transition-state theory on r²SCAN+rVV10 gives the reaction Ge-S + HBr → Ge-Br + H-S of one molecule with one Ge-S bond in GeS₂ (amorphous) (single typical site: bond length 2.21 Å, Ge under attack with 4 S neighbors, departing S with 2 Ge neighbors and a bond angle of 98°) (remark: not checked against measurements; a learned potential made the glass; leaves out any barrier to the bond's final parting; no tunnelling or back reaction) a log10 prefactor (s⁻¹, incl. ZPE term, 900 °C) of 12.8.